Cl1 In1 O1 (Pmmn, No. 59), free-standing 2D crystal, 2 layers by PBE+D3 -> CBM depth below vacuum 5.22 eV
Ta2WMoP4 (Cm), neutral P vacancy (next to 1 Mo, 2 Ta and 3 W), 24-atom cell, from the pure elements by r2SCAN meta-GGA -> formation energy E_f 3.68 eV
Pb2 S1 Te1 (C2/m, No. 12), (010) surface, 4.4 Å film by DFT (PBE) (remark: doubtful: it includes the strain energy of another functional's geometry) -> surface energy γ 0.13 J m⁻²
Mo1 Se4 Zr1 (Cm, No. 8), free-standing 2D crystal, 1 layer by PBE+D3(BJ) -> average nearest-neighbor distance 2.584 Å, out-of-plane distance between the outermost atoms 3.501 Å, unit-cell parameter a 3.446 Å, b 6.032 Å